SOGGA gives ordered Cd0.75Hg0.25S0.75Se0.25 (P4/mmm, No. 123) (remark: doubtful: it includes the strain energy of another functional's geometry) a formation energy from the elements of -0.38 eV/atom.
GGA-PBEsol predicts that Mo3SiC (Cmcm, No. 63) has a formation energy from the elements of -0.27 eV/atom.
GGA-PBEsol predicts that ordered Mg0.5Cd0.5Te (R3m, No. 160) has a formation energy from the elements of -0.60 eV/atom.
rev-vdW-DF2 predicts that BaSrAu2Sn (Imm2, No. 44) (Imm2 chemical order, 47% hetero-pairs) (remark: doubtful: it includes the strain energy of another functional's geometry) has a formation energy from the elements of -0.77 eV/atom.
BEEF-vdW gives Cr4CoGaS8 (F-43m, No. 216) (remark: doubtful: it includes the strain energy of another functional's geometry) a formation energy from the elements of -0.67 eV/atom.
LDA gives CsScCdCl6 (P312, No. 149) (remark: doubtful: it includes the strain energy of another functional's geometry) a formation energy from the elements of -1.95 eV/atom.
revTPSS gives Sn3MoSe2Te6 (P3m1) (remark: doubtful: it includes the strain energy of another functional's geometry) a formation energy from the elements of -0.09 eV/atom.
r²SCAN gives InBAs2 (P3m1, No. 156) a formation energy from the elements of 0.16 eV/atom.
MACE-MPA-0 (machine-learned potential) predicts that Ruddlesden–Popper Sr3Ti2O7 has a formation energy from the elements of -3.24 eV/atom.
MS-PBEl gives Mg2Fe2Ge2N (C2/m, No. 12) (remark: doubtful: it includes the strain energy of another functional's geometry) a formation energy from the elements of -0.11 eV/atom.
HSE06+D3(BJ) gives TiPt4S4Se6 (P3m1, No. 156) (remark: doubtful: it includes the strain energy of another functional's geometry) a formation energy from the elements of -0.63 eV/atom.
SOGGA predicts that RuCo2NiRhAl5 (Amm2, No. 38) (remark: doubtful: it includes the strain energy of another functional's geometry) has a formation energy from the elements of -0.72 eV/atom.